{"compound": "Cd6S5Te", "space_group": "P3m1", "system": "Li substituting for Cd (site 4 of 6), 16.7% Li", "method": "DFT (LDA)", "remark": "doubtful", "net spin moment of the cell [μB]": 0.001, "largest spin moment on one atom [μB]": 0.001}
{"compound": "MnW3", "space_group": "R-3m, rhombohedral", "method": "MACE-MPA-0 (machine-learned potential)", "formation energy [eV/atom]": 0.08}
{"compound": "AlNbO4", "space_group": "Pbcn, orthorhombic", "method": "DFT (PBE)", "remark": "doubtful: it includes the strain energy of another functional's geometry", "formation energy [eV/atom]": -2.76}
{"compound": "calcite-type InBO3", "space_group": "R-3c", "system": "N substituting for O, 1 in 24", "method": "PBE0", "calculated widest gap near the Fermi level [eV]": 4.017, "calculated gap between filled and empty levels [eV]": 4.017, "net spin moment of the cell [μB]": 1, "largest spin moment on one atom [μB]": 0.600, "lab value": "undoped InBO3 (calcite type, R-3c): band gap = 5.3 eV (powder)"}
{"compound": "ordered PbS0.8Se0.2", "space_group": "C2/m, monoclinic", "system": "V(S)⁰ center (site 2 of 2), 30-atom cell, from the pure elements", "method": "optB86b-vdW", "remark": "doubtful: it includes the strain energy of another functional's geometry", "formation energy [eV]": 2.27}
{"compound": "Bi2Te3", "space_group": "R-3m, rhombohedral", "system": "nanosheet, 3 layers", "method": "DFT (LDA)", "electron affinity [eV]": 4.73, "lab value": "Bi2Te3 (R-3m): electron affinity = 5.2 eV"}
{"compound": "layered CoLiO2(11-20) slab", "system": "7.0 Å film", "method": "SevenNet-l3i5 (machine-learned potential)", "surface energy [J/m2]": 1.32}
{"compound": "Ni5Pd", "space_group": "C2/m, monoclinic", "method": "MACE-MPA-0 (machine-learned potential)", "lowest optical phonon at the zone centre (negative if imaginary) [cm⁻¹]": 121.2}
{"compound": "PtS2Se2Sn", "space_group": "P3m1, trigonal", "system": "V(Se)⁰ center (next to 3 Sn), 24-atom cell, from the pure elements", "method": "SCAN", "remark": "doubtful: it includes the strain energy of another functional's geometry", "formation energy [eV]": 1.26}
{"compound": "AlFeLa2O6", "space_group": "R-3, rhombohedral", "method": "DFT (PBE)", "remark": "not the ground state; doubtful", "mean electron effective mass [m_e]": 2.46}
{"compound": "HfSSe", "system": "nanosheet", "method": "HSE03", "remark": "doubtful: it includes the strain energy of another functional's geometry", "energy of mixing from HfS2 and HfSe2 as such sheets [meV/atom]": 2.721}
{"compound": "AgCu3Hf2Sc2", "space_group": "I4mm, tetragonal", "method": "PET-OMat-S (machine-learned potential)", "shear modulus (Hill average) [GPa]": 30.20, "Young's modulus (Hill average) [GPa]": 81.92, "highest zone-centre vibration of the computed cell [cm⁻¹]": 221.0, "energy of mixing from ScHfCu2 and ScHfAg2 in the P4/mmm structure [meV/atom]": 14.69}